Computed values

HSEsol predicts that a 2D sheet of CdBr₂ (untwisted bilayer, Br over a subsurface Br site of the other layer) has an electron affinity of 3.9 eV.